Computed values

Compound, Symmetry, System, Theory, "ωp (r2SCAN + SOC correction, if any) [eV]"
Mg2TaAlB8, P6/mmm, spin-orbit: if heavy, "the bands' velocities (r2SCAN, with PBEsol's spin-orbit correction)", 5.04
Li2AuSn, No. 216, spin-orbit: if heavy, "the bands' velocities (r2SCAN, with PBEsol's spin-orbit correction)", 6.53
BiIn3Te2, No. 164, spin-orbit: if heavy, "the bands' velocities (r2SCAN, with PBEsol's spin-orbit correction)", 4.48
WP, I41md, spin-orbit: if heavy, "the bands' velocities (r2SCAN, with PBEsol's spin-orbit correction)", 5.04
LuYPd4Ag4, No. 38, spin-orbit: if heavy, "the bands' velocities (r2SCAN, with PBEsol's spin-orbit correction)", 3.61
ScHfN2, P4/mmm, spin-orbit: if heavy, "the bands' velocities (r2SCAN, with PBEsol's spin-orbit correction)", 6.83
Hf5Zr2N2, No. 12, -, "the bands' velocities (r2SCAN, with PBEsol's spin-orbit correction)", 2.37
ScHfTiN3, P3m1, spin-orbit: if heavy, "the bands' velocities (r2SCAN, with PBEsol's spin-orbit correction)", 5.06